SrCuZnGa (R3m) was studied in PET-OMat-S (machine-learned potential), where its shear modulus (VRH average) equals 21.06 GPa, its E_Hill equals 54.12 GPa, its elastic stiffness constant C11 equals 95.39 GPa, its elastic stiffness constant C12 equals 36.76 GPa, its elastic stiffness constant C13 equals 15.56 GPa and its elastic stiffness constant C33 equals 64.10 GPa.
AuH5K2 (I4mm) was studied in GGA-PBEsol, where its average volume per atom equals 16.7 Å³ per atom.
Within r2SCAN+rVV10, germanium diselenide (P63mc) (-3% biaxial strain in the (0001) plane) is found to have a DOS within ~0.2 eV of EF of 0.207 states/eV per atom, an E(ε) − E(0) of 23.27 meV/atom and an average in-plane stress (tensile positive) of -5.715 GPa.
CdZnTe2 (Pmn21) was studied in r²SCAN, where its density equals 5.658 g/cm3, its mean nearest-neighbour (NN) spacing equals 2.695 Å, its unit cell dimension a equals 4.452 Å, its b-axis length equals 7.800 Å, its c lattice constant equals 7.320 Å and its mean distance d_avg of the 4 nearest atoms from the Te site equals 2.746 Å.
Within DD-RSH-CAM, Cl4CsInK2 (P2/m) (on the lattice of RbK2InCl4) is found to have a calculated minimum direct band gap of 5.916 eV.
ordered BeZn1.5Cd0.5Te3 (P1) was studied in GGA-PBEsol, where its mean interatomic distance between zinc and its 4 nearest neighbouring atoms equals 2.631 Å.
BeMnO4Zn2 (I-42m) (-2.4% uniaxial strain along [110], other dimensions held) was studied in HSE, where its min. optical phonon freq. at Γ (imag. as negative) equals 148.9 cm⁻¹.
Within PET-OMat-S (machine-learned potential), Rb2AuCl (P4/mmm) is found to have a shear modulus (VRH average) of 7.83 GPa, an E_Hill of 19.78 GPa, an elastic stiffness constant C11 of 28.87 GPa, an elastic stiffness constant C12 of 5.78 GPa, an elastic stiffness constant C13 of 6.04 GPa and an elastic stiffness constant C33 of 31.99 GPa.